Computed values

Ge₂Si (C222₁), substitutional P on the Ge site (P_Ge) (site 2 of 3), 1 in every 32 substituted by r²SCAN → substitutional energy 0.46 eV
AuIr₂Zn₃ (P4/mmm), substitutional In on the Zn site (In_Zn) (next to 4 Au, 4 Ir and 6 Zn), 1 in every 12 substituted by optB88-vdW (remark: doubtful: it includes the strain energy of another functional's geometry) → substitutional energy 0.57 eV
chalcopyrite AgAlS₂ (I4̄2d), substitutional Pb on the Ag site (Pb_Ag), 1 in every 8 substituted by r²SCAN → substitutional energy 1.95 eV
LaRh₆Si₄ (P6̄m2), substitutional As on the Si site (As_Si) (8-fold site), 1 in every 12 substituted by PET-OMAD-S (machine-learned potential) → substitutional energy 0.65 eV
Hf5Te4 (I4/m), Sn substituting for Hf (13-fold site), 1 in 15 by optPBE-vdW (remark: doubtful: it includes the strain energy of another functional's geometry) → substitutional energy 1.79 eV
IrNiCu2Al4 (Cmm2), Pt substituting for Ir, 1 in 4 by SevenNet-l3i5 (machine-learned potential) → substitutional energy 0.15 eV
PdPtSTe₃, substitutional Cu on the Pt site (Cu_Pt) in a sheet, 1 in every 4 substituted by vdW-DF-cx (remark: doubtful: it includes the strain energy of another functional's geometry) → substitutional energy 1.01 eV
Ba3Ga2Si4 (C2/m), Cu substituting for Ga, 1 in 6 by r2SCAN+rVV10 → substitutional energy 0.00 eV
SiSr₄Zn₃ (Pmm2), substitutional Ga on the Zn site (Ga_Zn) (site 1 of 3), 1 in every 12 substituted by r²SCAN → substitutional energy -0.57 eV
Cu₂MgSc (Fm3̄m), substitutional Sn on the Mg site (Sn_Mg), 1 in every 8 substituted by PBEsol+SOC → substitutional energy -0.96 eV
AlCu₃Ti₄ (P4mm), substitutional Hf on the Ti site (Hf_Ti) (site 2 of 4), 1 in every 16 substituted by HSE06 → substitutional energy 0.12 eV
BCuHg₂Se₄ (I4̄), substitutional Ga on the B site (Ga_B), 1 in every 5 substituted by HSE06 → substitutional energy -1.52 eV
Hf₂InNb₂ (I4/mmm), substitutional Ag on the In site (Ag_In), 1 in every 5 substituted by r²SCAN → substitutional energy 0.60 eV
Br₆In₂KSc (R3), substitutional Cd on the In site (Cd_In) (site 2 of 2), 1 in every 6 substituted by PBEsol → substitutional energy 0.92 eV
AuY₃Zn₂ (P3̄m1), substitutional Ni on the Au site (Ni_Au), 1 in every 6 substituted by HSE06 → substitutional energy 1.22 eV
AgBiBr₂S (Cmcm), substitutional As on the S site (As_S), 1 in every 6 substituted by HSE06+D3(BJ) (remark: doubtful: it includes the strain energy of another functional's geometry) → substitutional energy 1.90 eV